[SevenNet-l3i5 (machine-learned potential)] Mg₆Rh₄ZnCdSi₄ (Cm): K0 = 88 GPa